First-principles data

Formula & Symmetry & Case & Functional & Result \\
\hline
Al1 Ca2 Sr1 & P4mm & (110) facet, 8.2 Å film & DFT (PBEsol) & vacuum work function 2.95 eV \\
Au2 In1 Sb1 & P-6m2 & (11-20) facet, 8.6 Å film & hybrid DFT (HSE06) & calculated band gap 0.00 eV \\
Cd1 S2 Se1 Zn2 & R3m & (11-20) facet, 9.8 Å film & DFT (PBEsol) & E_surf 0.30 J/m² \\
Cu6 Pd1 Pt5 & P2/m & - & EAM (force field) & lowest zone-center optical phonon frequency (negative if imaginary) 59.10 cm^-1 \\